DFT results

N(CH<sub>3</sub>)<sub>2</sub> overlayer on CoSi(100) with both Co and Si exposed, slab area 1.17 × 10⁻¹⁴ cm² per cell by rev-vdW-DF2 => work function (6.0 per nm²) 3.08 eV, mean Bader charge per adsorbate (6.0 per nm²) -0.68 e
initially bare Mo(110), after adsorbing 3.6 F per nm², 0.84 nm² cell by r2SCAN+rVV10 (remark: this method missed its lab check on level shifts) => work function 4.66 eV, change in work function from the unmodified surface 0.00 eV